Calculated properties

At the optB88-vdW//rev-vdW-DF2 level, the CH₃NH* fragmentation step giving CH₃* + NH* on a NiAl(110) slab with an Al/Ni mixed termination (remark: not checked against measurements) shows a ΔE_rxn (species adsorbed separately) of -0.02 eV.

According to rev-vdW-DF2, CH₃CH₂C_ad → CH₃CHC_ad + H_ad on δ-Ni₂Si (100) (Ni-terminated, axes b < a < c) (remark: not checked against measurements) has a ΔE_rxn (species adsorbed separately) of -0.02 eV.

At the rev-vdW-DF2//r²SCAN+rVV10 level, the reaction MoO2Cl2 → MoO2Cl* + Cl* at a full inhibitor layer of aniline (bound by aniline → C6H6N* + ½ H2; 1.9 per nm²) on clean Ru(0001) (slab cell with a surface area of 1.57 nm²) (remark: not checked against measurements) shows an energy change of reaction from isolated reactants to adsorbed products of -3.50 eV.

According to RPBE//rev-vdW-DF2, CH₂OH* → CH₂* + OH* on Al-terminated θ-CuAl₂(001) (remark: not checked against measurements) has a ΔE_rxn (species adsorbed separately) of -1.91 eV.

According to optB88-vdW//rev-vdW-DF2, the elementary step Al(CH₂CHCH₂)Cl₂* → Al(CH₂CHCH₂)Cl* + Cl* at the Al/Rh-terminated (110) surface of RhAl (remark: this method puts whole depositions too far uphill) has a ΔE_rxn (species adsorbed separately) of -0.06 eV.

At the rev-vdW-DF2 level, MoCl* → Mo* + Cl* on hexagonal MoSi₂(10-11) (Si-terminated) (remark: this method puts whole depositions too far uphill) shows a ΔE_rxn (species adsorbed separately) of 0.74 eV.

According to r²SCAN+rVV10//rev-vdW-DF2, the surface reaction CH₃C(O)NC_ads → CH₃CO_ads + CN_ads over Rh(111) (remark: not checked against measurements; the slab's lower magnetic state isn't used) has a ΔE_rxn (species adsorbed separately) of 0.23 eV.

At the HSE06-D3(BJ)//r²SCAN+rVV10 level, the etch step (*Ge)2(*GeCl)GeCl → the surface without it + GeCl2(g) (GeCl2 leaving, with its neighbour's Cl; once the site has reacted with 1 Cl2) on bare Ge(100) with tilted surface dimers in a p(2×2) arrangement (A = 1.28 nm² per surface cell) (remark: r2SCAN+rVV10 missed its lab check on desorption; for the first to leave a perfect terrace; other bonds change too) shows a reaction energy including product desorption of 4.03 eV and an E_des of the gaseous product of 1.65 eV.

At the RPBE//r²SCAN+rVV10 level, the reaction SnH3* + H* → SnH2* + H2(g) (elimination from an adsorbed fragment; the group's H leaves with the other site's H) at the two atoms of one dimer (Ge-SnH3 and Ge-H) on otherwise hydrogen-covered, 2×1-reconstructed (001) surface of silicon (lateral cell size 2.36 nm²) (remark: not checked against measurements) shows a reaction energy (to the separated products, at the best site found) of 0.69 eV.

At the optB88-vdW//r²SCAN+rVV10 level, the reaction GaMe3 → GaMe2* + Me* (GaMe3 = trimethylgallium) at a full inhibitor layer of aniline (bound by aniline → C6H6N* + ½ H2; 2.6 per nm²), less one molecule per cell, on clean Mo(110) (slab cell with a surface area of 1.54 nm²) (remark: not checked against measurements) shows an energy change of reaction from isolated reactants to adsorbed products of -2.11 eV.

At the optB88-vdW//rev-vdW-DF2 level, *SiClI → *SiI + *Cl on CoSi₂(111) (Si-terminated) (remark: not checked against measurements) shows a ΔE_rxn (species adsorbed separately) of 0.16 eV.

At the optB88-vdW//r²SCAN+rVV10 level, the reaction NH2* + BuPO3H2 → O2P(OH)Bu* + NH3 (BuPO3H2 = butylphosphonic acid) on AlN(0001), with NH2 on three in four of the top Al atoms and NH3 on the rest (1.00 nm² cell) (remark: not checked against measurements; the polar slab has an unscreened field) shows a ΔE_rxn (separated reactants → separated products) of -1.21 eV.

According to r²SCAN+rVV10//rev-vdW-DF2, O₂_ad → 2 O_ad on W(110) (remark: not checked against measurements) has a ΔE_rxn (species adsorbed separately) of -7.58 eV.

At the HSE06-D3(BJ)//r²SCAN+rVV10 level, the reaction SiH2Cl2(g) → SiH2Cl* + Cl* (dissociative adsorption; the two halves go to facing atoms of two dimer rows) at whichever two nearby dimer atoms give the lowest path (bare Si and bare Si) on biaxially strained (+3.0%) clean Si(001)-(2×1) (lateral cell area of 2.51 nm²) (remark: not checked against measurements; a bare dimer is flat rather than buckled in some state; on this stretched face a flat dimer may be lower) shows a best-site reaction energy, separated reactants to product (best of the sites found) of -2.55 eV.

According to RPBE//rev-vdW-DF2, *MoOBr₃ → *MoOBr₂ + *Br on Mo₃Si(110) (Si-terminated) (remark: this method puts whole depositions too far uphill) has a ΔE_rxn (species adsorbed separately) of -0.40 eV.

At the r²SCAN+rVV10 level, the reaction Ru(dmbd)(CO)3 → Ru(dmbd)(CO)2* + CO* (Ru(dmbd)(CO)3 = tricarbonyl(2,3-dimethylbutadiene)ruthenium) at a full inhibitor layer of acetic acid (bound by AcOH → C2H3O2* + ½ H2; 6.7 per nm²), less one molecule per cell, on clean Cu(111) (slab cell with a surface area of 1.48 nm²) (remark: not checked against measurements; a product has no bond to the surface, and might desorb; a surface atom is drawn up, over an unknown barrier) shows an energy change of reaction from isolated reactants to adsorbed products of 0.53 eV.

According to r²SCAN+rVV10//rev-vdW-DF2, transfer of one I atom from adsorbed cyclo[C(CH₂CH₃)(SiI₃)CHCHCHCH] to the surface, giving cyclo[C(CH₂CH₃)(SiI₂)CHCHCHCH]*, on the silicon-terminated (111) facet of NiSi₂ (remark: not checked against measurements) has a ΔE_rxn (species adsorbed separately) of -1.37 eV.

At the RPBE//rev-vdW-DF2 level, the reaction Ni(CH2CHCH2)(Cp)* → Ni(CH2CHCH2)* + (Cp)* on Ni/Si-terminated NiSi(010) (axes b < a < c) (remark: this method puts whole depositions too far uphill) shows a ΔE_rxn (species adsorbed separately) of -1.95 eV.

At the r²SCAN+rVV10 level, the reaction Si-H + NH3 → Si-NH2 + H2 of one molecule with one Si-H bond in amorphous silicon nitride with 20 at.% incorporated H (SiN:H, simulated as Si₄₄N₆₂H₂₆) (at one typical bond of length 1.48 Å, where the Si under attack is bound to H at 1.48 Å and three N at 1.71, 1.75 and 1.75 Å, and the departing H to 1 Si) (remark: this method missed its lab check on reaction energies; the glass is a bond-switching model) shows an E(reacted glass) + E(gas-phase by-product) − E(pristine glass) − E(gas-phase reactant) of -0.43 eV.

At the PBE0-D3(BJ) on r²SCAN+rVV10 geometries level, the reaction P-O + H2 → P-H + H-O of one molecule with one P-O bond in BPSG dielectric containing three boron and two phosphorus atoms per 14 silicon atoms (represented by Si₂₈B₆P₄O₇₅) (local environment of one typical 1.57 Å bond: 4 O around the attacked P, 1 P and 1 Si around the departing O, with a 128° bond angle at the latter) (remark: the same calculation in r2SCAN+rVV10 missed its lab check on reaction energies; the glass is a bond-switching model) shows a reaction energy ΔE referenced to the isolated molecule and the bare glass, negative if favorable of 0.47 eV.

At the r²SCAN on r²SCAN+rVV10 geometries level, the reaction Si-CH3 + HF → Si-F + CH4 of one molecule with one Si-CH3 bond in Si₂₇C₁₈O₄₅H₅₄ supercell representing low-k OSG (SiCOH) with 2 terminal methyls per 3 Si (lowest value found among bonds of this type) (remark: the same calculation in r2SCAN+rVV10 missed its lab check on reaction energies; the glass is a bond-switching model) shows an E(reacted glass) + E(gas-phase by-product) − E(pristine glass) − E(gas-phase reactant) of -1.86 eV.

According to r²SCAN+rVV10//rev-vdW-DF2, SiHCH₃* → SiCH₃* + H* on the Si-terminated C54-TiSi₂(111) surface (remark: not checked against measurements) has a ΔE_rxn (species adsorbed separately) of -0.02 eV.

At the rev-vdW-DF2 level, loss of one H atom from adsorbed CH₂CH to the surface, forming C₂H₂* and H*, on Si-terminated WSi₂(112) in the tetragonal phase (remark: not checked against measurements) shows a ΔE_rxn (species adsorbed separately) of 0.01 eV.

According to optB88-vdW//rev-vdW-DF2, the reaction acac* + O* → CH3C(O)CC(CH3)O* + OH* on Ir(111) (acac: acetylacetonate) (remark: not checked against measurements) has a ΔE_rxn (species adsorbed separately) of -0.11 eV.